{"formula": "orthorhombic CaRh2O4", "sg": "Cmcm", "xc": "PBEsol", "modulus of elasticity in shear [GPa]": 73, "Young's modulus [GPa]": 194}
{"formula": "tetragonal CsTi2As2O", "sg": "I4/mcm", "xc": "r2SCAN", "modulus of elasticity in shear [GPa]": 33, "Young's modulus [GPa]": 83}
{"formula": "orthorhombic Li2SrGe", "sg": "Pmmn", "xc": "r2SCAN", "modulus of elasticity in shear [GPa]": 20, "Young's modulus [GPa]": 49}
{"formula": "tetragonal W2Pt5Cu2", "sg": "I4/mmm", "xc": "r2SCAN", "modulus of elasticity in shear [GPa]": 105, "Young's modulus [GPa]": 278}